crystal; space group; method; remark; magnetic moment [μ_B/atom]
SrRa7O8; P4/mmm, tetragonal; r2SCAN+rVV10; -; 0.0
Cs6V2Br5F7; P4/mmm; r2SCAN+U; the magnetic order is undecided; 0.2
RuHfSb; F-43m, cubic; DFT (PBE); -; 0.0
ZnGeN2; Pmc2_1, orthorhombic; HSE06 hybrid DFT; -; 0.0